Crystal & System & Method & Remark & (2−/0) CTL below the CBM [eV] & (2−/0) CTL above the VBM [eV] \\
\hline
interstitial O in amorphous In-Ga-Zn oxide (In:Ga:Zn = 10:1:1) & at a site where it rests at charge 0 as a peroxide ion, with O bonded to In at 2.18 Å, In at 2.26 Å, and O bonded to In at 2.16 Å, In at 2.22 Å & DD-PBE0 & a learned potential made the glass; not checked against measurements, and a related check on crystals missed; one site in one model & 0.80 & 1.97 \\